1. Cu₂InAlO₄ in C2/m, point defect Hᵢ⁰, under -0.5% of biaxial strain in the (001) plane (on the ordered crystal's own axes), 32-atom cell: PBE calculated E_gap (HOMO-LUMO) 0.325 eV
2. GeCSi10 in P1: PBEsol calculated E_gap (HOMO-LUMO) 0.029 eV